At the GGA-PBEsol level, the neutral B interstitial (Bᵢ) in RhIn₂ in #140 (24-atom supercell, Rh-rich conditions) shows a formation energy of 1.93 eV. According to r2SCAN+D3(BJ), a neutral As-on-Sb antisite (site 4 of 4) in In5AlAs2Sb4 in P1 (36-atom cell, from the pure elements) has a formation energy of -0.34 eV. At the GGA-PBEsol level, a neutral Ga vacancy (site 1 of 3) in Ca2Pt3CuGa4 in P-4m2 (30-atom cell, from the pure elements) shows a formation energy of 1.81 eV. According to r2SCAN meta-GGA, a neutral Ir-on-Y antisite defect (Ir_Y) (next to 2 Fe, 10 Ga, 3 Ir and 2 Y) in Y₂FeIrGa₄ in #38 (32 atoms per supercell, pure elements as reference) (remark: not the ground state) has a formation energy of 2.92 eV. At the r2SCAN+D3(BJ) level, a neutral Al-on-Sc antisite defect (Al_Sc) in Sc₂ZrAl₆ in #191 (54 atoms per supercell, pure elements as reference) shows a formation energy of 2.02 eV. At the r2SCAN meta-GGA level, a neutral Sc-on-Y antisite defect (Sc_Y) (site 2 of 2) in Y₂Sc₄O₉ in #8 (30 atoms per supercell, pure elements as reference) shows a formation energy of 0.16 eV. According to r2SCAN meta-GGA, a neutral missing In atom (v_In) (11-fold site) in MgNiIn₅ in #123 (28 atoms per supercell, pure elements as reference) has a formation energy of 0.20 eV. According to HSE06 hybrid DFT, a neutral In-on-Al antisite (site 1 of 2) in Sc2InAl2N5 in Imm2 (50-atom cell, from the pure elements) has a formation energy of 3.35 eV. At the r2SCAN+rVV10 level, a neutral missing Ti atom (v_Ti) in Ti₂MoRu in #123 (32 atoms per supercell, pure elements as reference) shows a formation energy of 3.99 eV. At the r2SCAN+SOC level, a neutral vanadium-on-Mo antisite defect in a sheet of MoVS₄ (36 atoms per supercell, pure elements as reference) shows a formation energy of -0.09 eV. According to HSE06 hybrid DFT, a neutral Sn-on-Ni antisite defect (Sn_Ni) in Ni₃Sn₇ in #229 (40-atom supercell, Sn-rich conditions) (remark: doubtful: it includes the strain energy of another functional's geometry) has a formation energy of 1.61 eV. At the r2SCAN+rVV10 level, the neutral N interstitial (Nᵢ) in NbWGeSi₃ in #99 (24 atoms per supercell, pure elements as reference) (remark: doubtful: it includes the strain energy of another functional's geometry) shows a formation energy of 2.61 eV. At the GGA-PBEsol level, a neutral Pt vacancy in HoPt2 in Fd-3m (24-atom cell, Ho-rich) shows a formation energy of 0.76 eV. According to rVV10, a neutral Hf vacancy (site 3 of 3) in Hf3TaNb3C7 in Cm (42-atom cell, from the pure elements) (remark: doubtful: it includes the strain energy of another functional's geometry) has a formation energy of 5.86 eV. According to HSE06 hybrid DFT, a neutral Ru-on-Al antisite defect (Ru_Al) in Hf₆RuAl₂ in #189 (27 atoms per supercell, pure elements as reference) (remark: doubtful: it includes the strain energy of another functional's geometry) has a formation energy of 0.65 eV. According to GGA-PBEsol, a neutral Hf-on-Si antisite defect (Hf_Si) (next to 3 Hf, 1 Nb, 9 Si and 1 Ti) in Hf₂TiNbSi₈ in #21 (36 atoms per supercell, pure elements as reference) has a formation energy of 1.64 eV. At the GGA-PBEsol level, the neutral C interstitial (Cᵢ) in LaZrN₂ in #166 (28 atoms per supercell, pure elements as reference) shows a formation energy of 3.39 eV. According to r2SCAN+rVV10, a neutral Ti vacancy in TiFe2Al in P4/mmm (32-atom cell, from the pure elements) (remark: doubtful: it includes the strain energy of another functional's geometry) has a formation energy of 2.88 eV. According to r2SCAN meta-GGA, a neutral missing Cd atom (v_Cd) in LiCd₂GaS₄ in #121 (32 atoms per supercell, pure elements as reference) has a formation energy of 4.57 eV. At the r2SCAN meta-GGA level, the neutral B interstitial (Bᵢ) in BaCa₄Zn in #123 (24 atoms per supercell, pure elements as reference) shows a formation energy of 0.87 eV. According to r2SCAN+D3(BJ)-ATM, a neutral Hf vacancy in HfTaPd6 in P63/mmc (48-atom cell, from the pure elements) has a formation energy of 2.43 eV. At the MACE-MPA-0 (machine-learned potential) level, a neutral missing Fe atom (v_Fe) in FePd₂Ni₅ in #139 (32 atoms per supercell, pure elements as reference) shows a formation energy of 2.03 eV. At the SevenNet-0 (machine-learned potential) level, a neutral missing Ti atom (v_Ti) in Ti₂WSi₂ in #127 (30 atoms per supercell, pure elements as reference) shows a formation energy of 2.72 eV. According to HSE06 hybrid DFT, a neutral Sc vacancy in Sc2NO in R-3m (28-atom cell, from the pure elements) (remark: doubtful: it includes the strain energy of another functional's geometry) has a formation energy of 1.88 eV.